Computed values

| formula | symmetry | system | method | calculated E_gap [eV] | lab value |
|---|---|---|---|---|---|
| orthorhombic Pb3O4 | Pbam, #55 | (1 0 0) surface plane, thickness t = 17.0 Å | HSE | 2.21 | bulk Pb3O4 (red lead, P42/mbc): band gap = 2.14 eV |
| Ag2PdF4 | - | (010) film, about 9 Å thick (on the ordered crystal's own axes), with Br for the outermost F | GGA-PBEsol | 1.02 | - |